First-principles data

a single Mo adatom on Cu(100) with Sb in a quarter of its top layer; RPBE (remark: not checked against measurements; the adatom is metastable, as it's lower once it enters or rearranges the surface; the added element's arrangement is assumed); energy barrier for the exchange mechanism with a surface atom: 0.015 eV